Calculated properties

trigonal TiWAlC in #164; PET-OMat-S (machine-learned potential); minimum optical phonon frequency ω_min at the Γ point (imaginary modes negative): 79.38 cm⁻¹
trigonal ZnSnCl6 in #149; DFT (PBEsol); minimum optical phonon frequency ω_min at the Γ point (imaginary modes negative): 49.02 cm⁻¹
rhombohedral C4Cl3CoO4Ge in #146, at 2 GPa; rVV10; minimum optical phonon frequency ω_min at the Γ point (imaginary modes negative): 76.01 cm⁻¹
Cu2InAlO4 in P2/m; DFT (PBEsol); minimum optical phonon frequency ω_min at the Γ point (imaginary modes negative): 53.85 cm⁻¹
tetragonal MnFePd2 in #139; DFT (PBEsol) (remark: not the ground state; doubtful: it relaxed to a cell whose proportions differ from the given one's by over 8%); minimum optical phonon frequency ω_min at the Γ point (imaginary modes negative): 132.5 cm⁻¹
monoclinic ZrPtSSe3 in #6; MACE-MPA-0+D3(BJ) (machine-learned potential); minimum optical phonon frequency ω_min at the Γ point (imaginary modes negative): 69.00 cm⁻¹
trigonal Ca2YS3 in #164; MACE-MPA-0 (machine-learned potential); minimum optical phonon frequency ω_min at the Γ point (imaginary modes negative): 105.0 cm⁻¹
rhombohedral CaAgTeI in #166; PET-MAD-S 1.6+D3(BJ) (machine-learned potential); minimum optical phonon frequency ω_min at the Γ point (imaginary modes negative): 20.69 cm⁻¹
orthorhombic Ti3Nb3Ge4 in #38; SevenNet-l3i5 (machine-learned potential); minimum optical phonon frequency ω_min at the Γ point (imaginary modes negative): 103.3 cm⁻¹
HgZn3Se4 in P-4m2; BLYP; minimum optical phonon frequency ω_min at the Γ point (imaginary modes negative): 22.07 cm⁻¹
orthorhombic Gd4PtHg2Ga in #47, -0.75% uniaxial strain along [010]; SevenNet-l3i5 (machine-learned potential); minimum optical phonon frequency ω_min at the Γ point (imaginary modes negative): 13.43 cm⁻¹
orthorhombic TiIr2 in #62; HSE06 hybrid DFT; minimum optical phonon frequency ω_min at the Γ point (imaginary modes negative): 58.84 cm⁻¹